Computed values

GGA-PBE predicts that hexagonal Zn2Sc2CP2 (P-6m2) (-3.6% biaxial strain in the (0001) plane, other dimensions held) has a mean NN distance of 2.223 angstrom, a shortest bond length from Sc to its first coordination sphere of 2.120 angstrom and a largest Sc–ligand distance in the first coordination shell of 2.801 angstrom.
GGA-PBE gives monoclinic Ni2Pt2GeSi3 (Pm) (+2% biaxial strain in the (010) plane, other dimensions held) a mean NN distance of 2.378 angstrom, a shortest bond length from Si to its first coordination sphere of 2.300 angstrom and a largest Si–ligand distance in the first coordination shell of 2.773 angstrom.
r²SCAN predicts that monoclinic Sn4CuAu3 (C2/m) (+2% biaxial strain in the (001) plane, other dimensions held) has a mean NN distance of 2.762 angstrom, a shortest bond length from Au to its first coordination sphere of 2.645 angstrom and a largest Au–ligand distance in the first coordination shell of 2.977 angstrom.
GGA-PBEsol gives rhombohedral Ga2PAs (R3m) (on the lattice of In2PAs) a mean NN distance of 2.562 angstrom and an average distance from the Ga site to its 4 nearest neighbors of 2.591 angstrom.
GGA-PBEsol gives rutile-type silicon(IV) oxide (remark: doubtful) a mean NN distance of 1.768 angstrom.
GGA-PBEsol predicts that GaB3N2As2 (P3m1) (on the lattice of GaB3N2P2) has a mean NN distance of 1.793 angstrom and an average distance from the As site to its 4 nearest neighbors of 1.945 angstrom.
r²SCAN gives a 2D form of PtZrSSe3 a mean NN distance of 2.522 angstrom, a thickness d from the bottommost to the topmost atom of 3.479 angstrom, an a of 3.713 angstrom, a b of 12.23 angstrom and an average distance from the Zr site to its 6 nearest neighbors of 2.658 angstrom.
GGA-PBE predicts that β-carborundum (+3.6% shear strain between [001] and [110]) has a mean NN distance of 1.880 angstrom, a shortest bond length from Si to its first coordination sphere of 1.880 angstrom and a largest Si–ligand distance in the first coordination shell of 1.920 angstrom.
r²SCAN predicts that a 2D form of MoWTe4 (-0.8% biaxial strain in its plane) has a mean NN distance of 2.722 angstrom, a thickness d from the bottommost to the topmost atom of 3.608 angstrom, a shortest bond length from W to its first coordination sphere of 2.721 angstrom and a largest W–ligand distance in the first coordination shell of 2.724 angstrom.
GGA-PBE gives tetragonal Bi2SnTe4 (I-4m2) (on the lattice of GeBi2Te4) a mean NN distance of 3.090 angstrom and an average distance from the Sn site to its 6 nearest neighbors of 3.101 angstrom.
GGA-PBEsol gives hexagonal MoW4N5 (P-6m2) (+3% uniaxial strain along [0001], other dimensions held) a mean NN distance of 2.195 angstrom, a shortest bond length from N to its first coordination sphere of 2.160 angstrom and a largest N–ligand distance in the first coordination shell of 2.259 angstrom.
GGA-PBEsol gives a 2D form of moly disulfide (MoS2) (-0.5% biaxial strain in its plane) a mean NN distance of 2.394 angstrom, a thickness d from the bottommost to the topmost atom of 3.460 angstrom, a shortest bond length from S to its first coordination sphere of 2.368 angstrom and a largest S–ligand distance in the first coordination shell of 2.482 angstrom.
GGA-PBEsol predicts that orthorhombic Ti2ZrHfO8 (Pmm2) (+3.6% uniaxial strain along [001], other dimensions held) has a mean NN distance of 2.000 angstrom, a shortest bond length from O to its first coordination sphere of 1.959 angstrom and a largest O–ligand distance in the first coordination shell of 2.224 angstrom.
GGA-PBEsol gives a 2D form of SnSeTe a mean NN distance of 2.853 angstrom, a thickness d from the bottommost to the topmost atom of 4.047 angstrom, an a of 3.650 angstrom and an average distance from the Sn site to its 6 nearest neighbors of 2.933 angstrom.
GGA-PBEsol gives tetragonal Sn2Si3Ge5 (I-4m2) (+3% biaxial strain in the (100) plane, other dimensions held) a mean NN distance of 2.522 angstrom, a shortest bond length from Sn to its first coordination sphere of 2.636 angstrom and a largest Sn–ligand distance in the first coordination shell of 2.656 angstrom.
GGA-PBEsol gives tetragonal AlInSc3N5 (I4mm) (+3% biaxial strain in the (110) plane, other dimensions held) a mean NN distance of 2.149 angstrom, a shortest bond length from N to its first coordination sphere of 2.049 angstrom and a largest N–ligand distance in the first coordination shell of 2.550 angstrom.
GGA-PBEsol predicts that Cs3BiSbBr9 (P3m1) (+1.12% shear strain between [11-20] and [1-100]) has a mean NN distance of 3.002 angstrom, a shortest bond length from Sb to its first coordination sphere of 2.653 angstrom and a largest Sb–ligand distance in the first coordination shell of 2.925 angstrom.
GGA-PBEsol predicts that trigonal SbAlNP (P3m1) (on the lattice of GaAlNP) has a mean NN distance of 2.003 angstrom and an average distance from the Sb site to its 4 nearest neighbors of 2.199 angstrom.
GGA-PBE gives trigonal Pb5Ge7 (P3) (on the lattice of Sn5Ge7) a mean NN distance of 2.577 angstrom and an average distance from the Pb site to its 4 nearest neighbors of 2.759 angstrom.
GGA-PBEsol predicts that tetragonal TiSnSr2O6 (P4/mmm) (on the lattice of Ba2SnTiO6) has a mean NN distance of 2.158 angstrom and an average distance from the Sr site to its 12 nearest neighbors of 2.868 angstrom.
GGA-PBEsol gives cubic perovskite RbZnF3 (Pm-3m) (+0.75% shear strain between [110] and [001]) a mean NN distance of 2.224 angstrom, a shortest bond length from F to its first coordination sphere of 2.055 angstrom and a largest F–ligand distance in the first coordination shell of 2.055 angstrom.
GGA-PBE predicts that Hg2O (Pn-3m) (on the lattice of Ag2O) has a mean NN distance of 2.088 angstrom and an average distance from the Hg site to its 2 nearest neighbors of 2.088 angstrom.
GGA-PBE predicts that tetragonal TiCdCu2Te4 (I-42m) (+1% uniaxial strain along [110], other dimensions held) has a mean NN distance of 2.658 angstrom, a shortest bond length from Cd to its first coordination sphere of 2.876 angstrom and a largest Cd–ligand distance in the first coordination shell of 2.878 angstrom.
PBE+D3(BJ) predicts that orthorhombic tellurium(IV) oxide (TeO2) (Pmc2_1) (remark: doubtful) has a mean NN distance of 1.890 angstrom, a b of 4.388 angstrom and an average distance from the Te site to its 3 nearest neighbors of 1.923 angstrom.